Simulation summary

crystal  space group  functional  remark  calculated bandgap energy [eV]
B14Ho4Ni  P4/mnc  DFT-r2SCAN  4f levels left out  0.00
Ag3BrF3  C2/m  DFT-HSE06  -  0.00
Na5P3Sn  P21/c  DFT-r2SCAN  -  1.54
AlLi4O6Rh  C2  DFT-HSE06  -  1.03
C9H12N2O5  P21  r2SCAN+rVV10  -  4.07
GeS2Y3  P-3m1  DFT-r2SCAN  -  0.00
LaRu2Ta2  I4/mmm  DFT-r2SCAN  -  0.00
BeNa2S4Ti  I-4  DFT-HSE06  -  3.26
Pm3S6Tm  R-3  DFT-HSE06  4f levels left out  3.55
Bi2OSe2  Ibam  DFT-r2SCAN  -  1.34
F8LaPd2  C2/m  DFT-HSE06  -  2.46
ordered YAgSe1.5S0.5  Cm  DFT-HSE06  -  1.82